{"compound": "La5ZnAl4", "space_group": "P4/mmm, no. 123", "method": "r2SCAN", "interband imaginary permittivity ε″ at 0.5 eV": 24, "interband imaginary permittivity ε″ at 0.75 eV": 18, "interband imaginary permittivity ε″ at 1 eV": 36, "interband imaginary permittivity ε″ at 1.25 eV": 48, "interband imaginary permittivity ε″ at 1.5 eV": 40, "interband imaginary permittivity ε″ at 2 eV": 22}
{"compound": "ScHfGa6", "space_group": "P4/mmm, no. 123", "method": "r2SCAN", "interband imaginary permittivity ε″ at 0.5 eV": 133, "interband imaginary permittivity ε″ at 0.75 eV": 46, "interband imaginary permittivity ε″ at 1 eV": 26, "interband imaginary permittivity ε″ at 1.25 eV": 21, "interband imaginary permittivity ε″ at 1.5 eV": 21, "interband imaginary permittivity ε″ at 2 eV": 27}
{"compound": "Ni3Cu", "space_group": "I4/mmm, no. 139", "method": "r2SCAN", "interband imaginary permittivity ε″ at 0.5 eV": 103, "interband imaginary permittivity ε″ at 0.75 eV": 52, "interband imaginary permittivity ε″ at 1 eV": 34, "interband imaginary permittivity ε″ at 1.25 eV": 29, "interband imaginary permittivity ε″ at 1.5 eV": 24, "interband imaginary permittivity ε″ at 2 eV": 17}
{"compound": "La2Pd6P3", "space_group": "P-62m, no. 189", "method": "r2SCAN", "interband imaginary permittivity ε″ at 0.5 eV": 58, "interband imaginary permittivity ε″ at 0.75 eV": 33, "interband imaginary permittivity ε″ at 1 eV": 27, "interband imaginary permittivity ε″ at 1.25 eV": 29, "interband imaginary permittivity ε″ at 1.5 eV": 21, "interband imaginary permittivity ε″ at 2 eV": 19}
{"compound": "Zr4AlPN2", "space_group": "P-6m2, no. 187", "method": "r2SCAN", "interband imaginary permittivity ε″ at 3 eV": 14, "interband imaginary permittivity ε″ at 5 eV": 7.0}
{"compound": "La8RuZn2", "space_group": "C2/m, no. 12", "method": "r2SCAN", "interband imaginary permittivity ε″ at 0.5 eV": 91, "interband imaginary permittivity ε″ at 0.75 eV": 69, "interband imaginary permittivity ε″ at 1 eV": 50, "interband imaginary permittivity ε″ at 1.25 eV": 40, "interband imaginary permittivity ε″ at 1.5 eV": 32, "interband imaginary permittivity ε″ at 2 eV": 22}
{"compound": "Zr2Ni2Ga", "space_group": "P4/mbm, no. 127", "method": "r2SCAN", "interband imaginary permittivity ε″ at 0.5 eV": 64, "interband imaginary permittivity ε″ at 0.75 eV": 39, "interband imaginary permittivity ε″ at 1 eV": 35, "interband imaginary permittivity ε″ at 1.25 eV": 40, "interband imaginary permittivity ε″ at 1.5 eV": 27, "interband imaginary permittivity ε″ at 2 eV": 21}
{"compound": "YSc", "space_group": "Pmma, no. 51", "method": "r2SCAN", "interband imaginary permittivity ε″ at 3 eV": 9.0, "interband imaginary permittivity ε″ at 5 eV": 4.5}
{"compound": "Zr2RhZn2In6", "space_group": "P4/mmm, no. 123", "method": "r2SCAN", "interband imaginary permittivity ε″ at 0.5 eV": 20, "interband imaginary permittivity ε″ at 0.75 eV": 23, "interband imaginary permittivity ε″ at 1 eV": 30, "interband imaginary permittivity ε″ at 1.25 eV": 22, "interband imaginary permittivity ε″ at 1.5 eV": 22, "interband imaginary permittivity ε″ at 2 eV": 23}
{"compound": "PdSn2", "space_group": "I41/acd, no. 142", "method": "r2SCAN", "interband imaginary permittivity ε″ at 3 eV": 14, "interband imaginary permittivity ε″ at 5 eV": 7.3}
{"compound": "Ca6Au5Bi", "space_group": "Cmmm, no. 65", "method": "r2SCAN", "interband imaginary permittivity ε″ at 0.5 eV": 53, "interband imaginary permittivity ε″ at 0.75 eV": 34, "interband imaginary permittivity ε″ at 1 eV": 22, "interband imaginary permittivity ε″ at 1.25 eV": 27, "interband imaginary permittivity ε″ at 1.5 eV": 24, "interband imaginary permittivity ε″ at 2 eV": 11}
{"compound": "Nb3Mn", "space_group": "Fm-3m", "method": "r2SCAN", "interband imaginary permittivity ε″ at 0.5 eV": 86, "interband imaginary permittivity ε″ at 0.75 eV": 76, "interband imaginary permittivity ε″ at 1 eV": 68, "interband imaginary permittivity ε″ at 1.25 eV": 53, "interband imaginary permittivity ε″ at 1.5 eV": 42, "interband imaginary permittivity ε″ at 2 eV": 35}
{"compound": "YNi2GaSi", "space_group": "P4/nmm, no. 129", "method": "r2SCAN", "interband imaginary permittivity ε″ at 0.5 eV": 93, "interband imaginary permittivity ε″ at 0.75 eV": 38, "interband imaginary permittivity ε″ at 1 eV": 22, "interband imaginary permittivity ε″ at 1.25 eV": 16, "interband imaginary permittivity ε″ at 1.5 eV": 12, "interband imaginary permittivity ε″ at 2 eV": 13}
{"compound": "Ir2VGa", "space_group": "I4/mmm, no. 139", "method": "r2SCAN", "interband imaginary permittivity ε″ at 0.5 eV": 52, "interband imaginary permittivity ε″ at 0.75 eV": 33, "interband imaginary permittivity ε″ at 1 eV": 21, "interband imaginary permittivity ε″ at 1.25 eV": 19, "interband imaginary permittivity ε″ at 1.5 eV": 21, "interband imaginary permittivity ε″ at 2 eV": 29}
{"compound": "Sc5Au2Sb", "space_group": "I4/mcm, no. 140", "method": "r2SCAN", "interband imaginary permittivity ε″ at 3 eV": 11, "interband imaginary permittivity ε″ at 5 eV": 6.5}
{"compound": "CaIr2Si2", "space_group": "P4/nmm", "method": "r2SCAN", "interband imaginary permittivity ε″ at 0.5 eV": 52, "interband imaginary permittivity ε″ at 0.75 eV": 44, "interband imaginary permittivity ε″ at 1 eV": 37, "interband imaginary permittivity ε″ at 1.25 eV": 33, "interband imaginary permittivity ε″ at 1.5 eV": 24, "interband imaginary permittivity ε″ at 2 eV": 15}
{"compound": "MgNb5O8", "space_group": "P4/m, no. 83", "method": "r2SCAN", "interband imaginary permittivity ε″ at 3 eV": 6.7, "interband imaginary permittivity ε″ at 5 eV": 7.9}
{"compound": "Mg3ZrIr4", "space_group": "Im-3m, no. 229", "method": "r2SCAN", "interband imaginary permittivity ε″ at 0.5 eV": 55, "interband imaginary permittivity ε″ at 0.75 eV": 41, "interband imaginary permittivity ε″ at 1 eV": 20, "interband imaginary permittivity ε″ at 1.25 eV": 14, "interband imaginary permittivity ε″ at 1.5 eV": 12, "interband imaginary permittivity ε″ at 2 eV": 20}
{"compound": "LaMg8Sb6", "space_group": "R-3", "method": "r²SCAN+rVV10", "interband imaginary permittivity ε″ at 3 eV": 23, "interband imaginary permittivity ε″ at 5 eV": 9.2}
{"compound": "W2Ru3Os3", "space_group": "Pm", "method": "r2SCAN", "interband imaginary permittivity ε″ at 3 eV": 35, "interband imaginary permittivity ε″ at 5 eV": 16}
{"compound": "Y3Pd2Zn9", "space_group": "Immm, no. 71", "method": "r2SCAN", "interband imaginary permittivity ε″ at 3 eV": 7.3, "interband imaginary permittivity ε″ at 5 eV": 7.3}
{"compound": "La3Mg3Al8", "space_group": "Immm, no. 71", "method": "r2SCAN", "interband imaginary permittivity ε″ at 0.5 eV": 65, "interband imaginary permittivity ε″ at 0.75 eV": 47, "interband imaginary permittivity ε″ at 1 eV": 41, "interband imaginary permittivity ε″ at 1.25 eV": 37, "interband imaginary permittivity ε″ at 1.5 eV": 32, "interband imaginary permittivity ε″ at 2 eV": 28}
{"compound": "Y2MgCu2", "space_group": "Cmmm, no. 65", "method": "r2SCAN", "interband imaginary permittivity ε″ at 3 eV": 7.9, "interband imaginary permittivity ε″ at 5 eV": 6.4}
{"compound": "SrAgAlSn2", "space_group": "I-4m2, no. 119", "method": "r2SCAN", "interband imaginary permittivity ε″ at 0.5 eV": 37, "interband imaginary permittivity ε″ at 0.75 eV": 22, "interband imaginary permittivity ε″ at 1 eV": 16, "interband imaginary permittivity ε″ at 1.25 eV": 18, "interband imaginary permittivity ε″ at 1.5 eV": 25, "interband imaginary permittivity ε″ at 2 eV": 26}
{"compound": "VW6Mo", "space_group": "P4/mmm, no. 123", "method": "r2SCAN", "interband imaginary permittivity ε″ at 0.5 eV": 21, "interband imaginary permittivity ε″ at 0.75 eV": 24, "interband imaginary permittivity ε″ at 1 eV": 29, "interband imaginary permittivity ε″ at 1.25 eV": 32, "interband imaginary permittivity ε″ at 1.5 eV": 32, "interband imaginary permittivity ε″ at 2 eV": 23}
{"compound": "Ca6ZnGa", "space_group": "I4/mmm, no. 139", "method": "r2SCAN", "interband imaginary permittivity ε″ at 3 eV": 4.0, "interband imaginary permittivity ε″ at 5 eV": 3.7}
{"compound": "Ag4ZnGa", "space_group": "Pmm2, no. 25", "method": "r2SCAN", "interband imaginary permittivity ε″ at 3 eV": 8.5, "interband imaginary permittivity ε″ at 5 eV": 3.5}
{"compound": "Sc4CPS2", "space_group": "P2/m, no. 10", "method": "r2SCAN", "interband imaginary permittivity ε″ at 3 eV": 8.5, "interband imaginary permittivity ε″ at 5 eV": 8.5}
{"compound": "Ba3Zn11", "space_group": "Immm", "method": "r2SCAN", "interband imaginary permittivity ε″ at 0.5 eV": 76, "interband imaginary permittivity ε″ at 0.75 eV": 45, "interband imaginary permittivity ε″ at 1 eV": 33, "interband imaginary permittivity ε″ at 1.25 eV": 22, "interband imaginary permittivity ε″ at 1.5 eV": 20, "interband imaginary permittivity ε″ at 2 eV": 17}
{"compound": "ZrPd2Zn", "space_group": "Pmmn, no. 59", "method": "r2SCAN", "interband imaginary permittivity ε″ at 3 eV": 15, "interband imaginary permittivity ε″ at 5 eV": 12}
{"compound": "Zr2CrNiIr2Al2", "space_group": "P-4m2, no. 115", "method": "r2SCAN", "interband imaginary permittivity ε″ at 0.5 eV": 6.8, "interband imaginary permittivity ε″ at 0.75 eV": 12, "interband imaginary permittivity ε″ at 1 eV": 16, "interband imaginary permittivity ε″ at 1.25 eV": 18, "interband imaginary permittivity ε″ at 1.5 eV": 22, "interband imaginary permittivity ε″ at 2 eV": 21}
{"compound": "MoPdPt", "space_group": "Pnma, no. 62", "method": "r2SCAN", "interband imaginary permittivity ε″ at 3 eV": 32, "interband imaginary permittivity ε″ at 5 eV": 7.5}